1. monoclinic CsHBrF (space group Pm, monoclinic): DFT-HSE06 calculated band gap 5.61 eV
2. monoclinic Ac2CeRb2O6 (space group C2/m, monoclinic): DFT-r2SCAN calculated band gap 2.57 eV
3. rhombohedral PbNaSI (space group R3m, rhombohedral): r2SCAN+rVV10 calculated band gap 2.55 eV
4. cubic Na6O9Se2 (space group Fm-3m, cubic): DFT-r2SCAN calculated band gap 2.21 eV
5. tetragonal ZnCu2Pt (space group I-4m2, tetragonal): DFT-r2SCAN calculated band gap 0.00 eV
6. tetragonal RuNiTi2Sb2 (space group I-42d, tetragonal): DFT-HSE06 calculated band gap 0.76 eV
7. monoclinic TcO5S (space group C2/c, monoclinic): DFT-HSE06 calculated band gap 1.88 eV
8. orthorhombic TaSc4N5 (space group Immm, orthorhombic): DFT-r2SCAN calculated band gap 0.00 eV